gas-phase reaction Nb(CH₃)₃Cl₂ + CH₃OH → Nb(CH₃O)(CH₃)₂Cl₂ + CH₄ by transition-state theory with Eckart tunneling on PBE0-D3(BJ)//ωB97X-D3(BJ) (remark: the same calculation in ωB97M-V missed its lab check on rates) => log10(k_∞/cm³ molecule⁻¹ s⁻¹) at 100 °C -19.1, log10(k_∞/cm³ molecule⁻¹ s⁻¹) at 200 °C -18.3, log10(k_∞/cm³ molecule⁻¹ s⁻¹) at 300 °C -17.6, log10(k_∞/cm³ molecule⁻¹ s⁻¹) at 400 °C -17.2
gas-phase reaction WCl₆ + H₂O₂ → W(OOH)Cl₅ + HCl by transition-state theory with Eckart tunneling on PBE0-D3(BJ)//ωB97X-D3(BJ) (ωB97X-V for some structures) (remark: the same calculation in ωB97M-V missed its lab check on rates) => log10(k_∞/cm³ molecule⁻¹ s⁻¹) at 100 °C -25.0, log10(k_∞/cm³ molecule⁻¹ s⁻¹) at 200 °C -22.6, log10(k_∞/cm³ molecule⁻¹ s⁻¹) at 300 °C -20.9, log10(k_∞/cm³ molecule⁻¹ s⁻¹) at 400 °C -19.7
gas-phase reaction Al(C₂H₅)₂(NH₂) + NH₃ → Al(C₂H₅)(NH₂)₂ + C₂H₆ by transition-state theory with Eckart tunneling on r²SCAN-D4//ωB97X-D3(BJ) (remark: the same calculation in ωB97M-V missed its lab check on rates) => log10(k_∞/cm³ molecule⁻¹ s⁻¹) at 100 °C -15.0, log10(k_∞/cm³ molecule⁻¹ s⁻¹) at 200 °C -14.6, log10(k_∞/cm³ molecule⁻¹ s⁻¹) at 300 °C -14.2, log10(k_∞/cm³ molecule⁻¹ s⁻¹) at 400 °C -13.9
vapor-phase conversion of MoO₂F₂ and SiH₂I₂ into MoO₂FI and SiH₂FI by exchange of ligands by transition-state theory with Eckart tunneling on r²SCAN-D4//ωB97X-D3(BJ) (remark: not checked against measurements) => log10(k_∞/cm³ molecule⁻¹ s⁻¹) at 100 °C -21.1, log10(k_∞/cm³ molecule⁻¹ s⁻¹) at 200 °C -19.9, log10(k_∞/cm³ molecule⁻¹ s⁻¹) at 300 °C -19.0, log10(k_∞/cm³ molecule⁻¹ s⁻¹) at 400 °C -18.4
gas-phase reaction SiBr₄ + (CH₃)₃CNH₂ → SiBr₃NHC(CH₃)₃ + HBr by transition-state theory with Eckart tunneling on PBE0-D3(BJ)//ωB97X-D3(BJ) (remark: the same calculation in ωB97M-V missed its lab check on rates) => log10(k_∞/cm³ molecule⁻¹ s⁻¹) at 100 °C -20.0, log10(k_∞/cm³ molecule⁻¹ s⁻¹) at 200 °C -19.1, log10(k_∞/cm³ molecule⁻¹ s⁻¹) at 300 °C -18.4, log10(k_∞/cm³ molecule⁻¹ s⁻¹) at 400 °C -18.0
gas-phase silyl group transfer between SnCl₂ and SiHCl₃ producing Sn(SiCl₃)Cl and HCl by transition-state theory with Eckart tunneling on CCSD(T)//ωB97X-D3(BJ) (remark: not checked against measurements; its basis overbinds saddles with such heavy atoms, so the barrier is probably too low) => log10(k_∞/cm³ molecule⁻¹ s⁻¹) at 100 °C -34.0, log10(k_∞/cm³ molecule⁻¹ s⁻¹) at 200 °C -29.9, log10(k_∞/cm³ molecule⁻¹ s⁻¹) at 300 °C -27.2, log10(k_∞/cm³ molecule⁻¹ s⁻¹) at 400 °C -25.3
gas-phase abstraction Rh(C2H4)2(acac) + O → Rh(CH3C(O)CHC(CH2)O)(C2H4)2 + OH, acac: acetylacetonate by transition-state theory with Eckart tunneling on r²SCAN-D4//ωB97X-D3(BJ) (remark: not checked against measurements) => log10(k_∞/cm³ molecule⁻¹ s⁻¹) at 100 °C -9.3, log10(k_∞/cm³ molecule⁻¹ s⁻¹) at 200 °C -9.4, log10(k_∞/cm³ molecule⁻¹ s⁻¹) at 300 °C -9.7, log10(k_∞/cm³ molecule⁻¹ s⁻¹) at 400 °C -9.9
the gas-phase abstraction VOCl3 + CH3 → VOCl2 + CH3Cl by transition-state theory with Eckart tunneling on ωB97M-V//ωB97X-D3(BJ) (remark: not checked against measurements) => log10(k_∞/cm³ molecule⁻¹ s⁻¹) at 100 °C -14.7, log10(k_∞/cm³ molecule⁻¹ s⁻¹) at 200 °C -14.1, log10(k_∞/cm³ molecule⁻¹ s⁻¹) at 300 °C -13.8, log10(k_∞/cm³ molecule⁻¹ s⁻¹) at 400 °C -13.5
the gas-phase oxidative addition PtCl2(CO) + SiHCl3 → PtH(SiCl3)Cl2(CO) by transition-state theory with Eckart tunneling on CCSD(T)//ωB97X-D3(BJ) (remark: the same calculation in ωB97M-V missed its lab check on rates; overstated, as the saddle lies below the reactants; may be far slower at low pressure; another path may be far faster; its basis overbinds saddles with such heavy atoms, so the barrier is probably too low) => log10(k_∞/cm³ molecule⁻¹ s⁻¹) at 100 °C -11.3, log10(k_∞/cm³ molecule⁻¹ s⁻¹) at 200 °C -12.3, log10(k_∞/cm³ molecule⁻¹ s⁻¹) at 300 °C -12.8, log10(k_∞/cm³ molecule⁻¹ s⁻¹) at 400 °C -13.2
gas-phase reaction HfFI₃ + HF → HfF₂I₂ + HI by transition-state theory with Eckart tunneling on r²SCAN-D4//ωB97X-D3(BJ) (remark: the same calculation in ωB97M-V missed its lab check on rates) => log10(k_∞/cm³ molecule⁻¹ s⁻¹) at 100 °C -10.9, log10(k_∞/cm³ molecule⁻¹ s⁻¹) at 200 °C -11.3, log10(k_∞/cm³ molecule⁻¹ s⁻¹) at 300 °C -11.4, log10(k_∞/cm³ molecule⁻¹ s⁻¹) at 400 °C -11.5
gas-phase insertion Ti(N(CH3)2)2Cl2 + SiF2 → Ti(N(CH3)2)2(SiClF2)Cl by transition-state theory with Eckart tunneling on ωB97M-V//ωB97X-D3(BJ) (remark: this method missed its lab check on rates; a lower saddle may exist; overstated, as the saddle lies below the reactants; may be far slower at low pressure) => log10(k_∞/cm³ molecule⁻¹ s⁻¹) at 100 °C -13.5, log10(k_∞/cm³ molecule⁻¹ s⁻¹) at 200 °C -13.9, log10(k_∞/cm³ molecule⁻¹ s⁻¹) at 300 °C -14.1, log10(k_∞/cm³ molecule⁻¹ s⁻¹) at 400 °C -14.2
vapor-phase conversion of InCl₃ and SiH(CH₃)₃ into InHCl₂ and SiCl(CH₃)₃ by exchange of ligands by transition-state theory with Eckart tunneling on ωB97M-V//ωB97X-D3(BJ) (remark: not checked against measurements) => log10(k_∞/cm³ molecule⁻¹ s⁻¹) at 100 °C -21.4, log10(k_∞/cm³ molecule⁻¹ s⁻¹) at 200 °C -19.9, log10(k_∞/cm³ molecule⁻¹ s⁻¹) at 300 °C -19.0, log10(k_∞/cm³ molecule⁻¹ s⁻¹) at 400 °C -18.3
gas-phase reaction Ru(acac)2(CO) + SiH3OH → RuH(OSiH3)(acac)2(CO), second reactant: a molecular model of a lone silanol, in its smallest model; surface modeled: silica; acac: acetylacetonate by transition-state theory with Eckart tunneling on r²SCAN-D4//ωB97X-D3(BJ) (remark: not checked against measurements) => log10(k_∞/cm³ molecule⁻¹ s⁻¹) at 100 °C -27.6, log10(k_∞/cm³ molecule⁻¹ s⁻¹) at 200 °C -25.0, log10(k_∞/cm³ molecule⁻¹ s⁻¹) at 300 °C -23.3, log10(k_∞/cm³ molecule⁻¹ s⁻¹) at 400 °C -22.1